Q: What does r2SCAN give for Mo substituting for Al at the Σ3 (111)[1-10] symmetric tilt grain boundary in CsCl-type RuAl (one solute atom per 0.62 nm²) (remark: not checked against measurements; the fracture surfaces are metastable)?
A: The Rice-Wang change in work of separation per solute atom, solute at its most stable site on either fracture surface (negative if embrittling) is -0.46 eV, the change in the Griffith work of interfacial separation due to the solute (most stable site on either fracture surface) is -0.12 J/m² and the fracture-surface segregation energy, lowest over the sites of both surfaces, relative to substitutional solute in bulk RuAl (negative = attractive) is 0.06 eV.

Q: What does RPBE give for Ag at the fcc Cu Σ7(111) twist grain boundary (one impurity atom per 1.16 nm²) (remark: only its sign in r2SCAN was checked against measurements)?
A: The Rice-Wang change in work of separation per solute atom, solute at its most stable site on either fracture surface (negative if embrittling) is -0.37 eV.